Simulation summary

- ordered Si0.5Ge0.5(001) (space group Pmma), slab thickness 16.5 Å, H-passivated: MS2 E_vac − E_VBM 4.84 eV
- CdHgZnTe3(010) (space group Imm2), 9.0 Å thick film: PBEsol E_vac − E_VBM 5.07 eV
- ordered Cd0.5Zn0.5Se(11-20) (space group P3m1), 8.1 Å thick film: HSE06@PBE E_vac − E_VBM 6.40 eV
- Zr2PtSe2S4, ultrathin sheet: PBE E_vac − E_VBM 6.04 eV
- tungsten ditelluride, ultrathin sheet: RPBE E_vac − E_VBM 4.57 eV
- KHS (space group P21/m), (010) surface, 12.2 Å film: HSE06 E_vac − E_VBM 5.66 eV
- InAlS3 (space group Cm), sheet, 3 layers: HSE06@PBE (remark: doubtful) E_vac − E_VBM 7.09 eV
- In5N4As(100) (space group Imm2), 3.7 Å thick film: r2SCAN E_vac − E_VBM 5.44 eV
- ordered GaP0.4As0.6(100) (space group Imm2), 3.9 Å thick film: HSE06@PBE E_vac − E_VBM 5.81 eV
- ordered Sn0.5Ge0.5Sb2Te4 (space group P2/m), ultrathin sheet, 2-layer stack: LDA E_vac − E_VBM 4.89 eV
- calcium metavanadate(010) (space group C2/m), 3.7 Å thick film: PBEsol E_vac − E_VBM 7.18 eV
- molybdenum diselenide, ultrathin sheet: optB88-vdW E_vac − E_VBM 5.57 eV
- zinc germanium nitride(11-20) (space group R3m), 9.7 Å thick film: PBE E_vac − E_VBM 5.34 eV
- CrSiTe3, neutral Cr-on-Si antisite in a sheet, 30-atom cell: LDA (remark: doubtful) E_vac − E_VBM 5.29 eV
- ordered PtS0.5Se1.5, ultrathin sheet: TPSS (remark: doubtful) E_vac − E_VBM 6.00 eV
- NaZnSb, (100) film, about 11 Å thick, with Li for the outermost Na: HSE06 E_vac − E_VBM 4.49 eV
- InScZnO4 (space group R3m), (11-20) surface, 5.1 Å film: PBEsol E_vac − E_VBM 5.41 eV
- InGaSbBi (space group R3m), (11-20) surface, 9.1 Å film: PBEsol E_vac − E_VBM 4.35 eV
- CsKBr2 (space group R-3m), (11-20) surface, 5.0 Å film: HSE06@PBE E_vac − E_VBM 6.55 eV
- NbMoReS6, V(S)^× (next to 1 Mo and 2 Re) in a sheet, 27 atoms per supercell: PBE E_vac − E_VBM 5.59 eV
- P-copper tungsten sulfide, ultrathin sheet, 4-layer stack: vdW-DF-cx E_vac − E_VBM 5.77 eV
- hafnium silicate(110) (space group F-43m), 8.7 Å thick film: PBE E_vac − E_VBM 5.83 eV
- A-type yttrium oxide(0001), 11.6 Å thick film: LDA E_vac − E_VBM 6.71 eV
- InGa2AsSb2 (space group P3m1), (11-20) surface, 4.3 Å film: PBEsol E_vac − E_VBM 4.95 eV